When orthorhombic Cs1 H4 Pd1 Rb1 (Pmmm) is calculated with r2SCAN+SOC, the V/N is 22.6 Å3/atom.